DFT results

Formula & Symmetry & Method & Result \\
\hline
Ba$_{3}$Pt$_{4}$Sn$_{4}$ & Immm, no. 71 & DFT-r2SCAN & imaginary part of the interband dielectric function at 3 eV 6.7; imaginary part of the interband dielectric function at 5 eV 5.5 \\
YScCuAl & F-43m & DFT-r2SCAN & imaginary part of the interband dielectric function at 0.5 eV 75; imaginary part of the interband dielectric function at 0.75 eV 19; imaginary part of the interband dielectric function at 1 eV 13; imaginary part of the interband dielectric function at 1.25 eV 20; imaginary part of the interband dielectric function at 1.5 eV 20; imaginary part of the interband dielectric function at 2 eV 15 \\
BaCaZn & P4/nmm, no. 129 & r²SCAN+rVV10 & imaginary part of the interband dielectric function at 3 eV 4.7; imaginary part of the interband dielectric function at 5 eV 3.0 \\
Sr$_{2}$La$_{4}$As$_{3}$N$_{2}$ & I4/mmm, no. 139 & r²SCAN+rVV10 & imaginary part of the interband dielectric function at 3 eV 9.9; imaginary part of the interband dielectric function at 5 eV 8.3 \\
ScZrCoCu & F$\bar{4}$3m, no. 216 & DFT-r2SCAN & imaginary part of the interband dielectric function at 3 eV 11; imaginary part of the interband dielectric function at 5 eV 8.8 \\
BaCuAs$_{2}$ & Cmcm, no. 63 & DFT-r2SCAN & imaginary part of the interband dielectric function at 3 eV 9.8; imaginary part of the interband dielectric function at 5 eV 7.7 \\
Y$_{2}$NiGaGe$_{5}$ & Amm2, no. 38 & DFT-r2SCAN & imaginary part of the interband dielectric function at 3 eV 15; imaginary part of the interband dielectric function at 5 eV 9.5 \\
LuHfH$_{4}$ & P4/mmm, no. 123 & DFT-r2SCAN & imaginary part of the interband dielectric function at 0.5 eV 38; imaginary part of the interband dielectric function at 0.75 eV 24; imaginary part of the interband dielectric function at 1 eV 15; imaginary part of the interband dielectric function at 1.25 eV 14; imaginary part of the interband dielectric function at 1.5 eV 14; imaginary part of the interband dielectric function at 2 eV 11 \\
Mg$_{2}$IrCu & P4/mmm, no. 123 & DFT-r2SCAN & imaginary part of the interband dielectric function at 3 eV 11; imaginary part of the interband dielectric function at 5 eV 5.5 \\
Y$_{4}$Pt$_{3}$Cu & Pmm2, no. 25 & DFT-r2SCAN & imaginary part of the interband dielectric function at 3 eV 11; imaginary part of the interband dielectric function at 5 eV 7.4 \\
Sr$_{2}$AgSn$_{3}$ & Fmmm, no. 69 & DFT-r2SCAN & imaginary part of the interband dielectric function at 3 eV 12; imaginary part of the interband dielectric function at 5 eV 4.9 \\
CaLaPt$_{2}$P$_{2}$ & P$\bar{3}$m1, no. 164 & DFT-r2SCAN & imaginary part of the interband dielectric function at 3 eV 8.5; imaginary part of the interband dielectric function at 5 eV 7.7 \\